DFT results

With PBEsol on HSE06 geometries, we obtain for the C–Y complex (C_Al–Y_Al) in corundum (Al2O3) (charge +2, spin 1/2, about C1 symmetry, nucleus: O with 2 Al at 1.76 to 1.81 Å and 1 Y at 2.02 Å, 2.39 Å from the atom with the most spin) an isotropic ¹⁷O hyperfine coupling a of -15.9 MHz, an axial ¹⁷O hyperfine coupling b (A∥ = a + 2b) of -22.4 MHz, a quadrupole coupling eQVzz/h of ¹⁷O of -1.63 MHz and a net spin on the atom (in its Voronoi cell) of 0.142 electrons.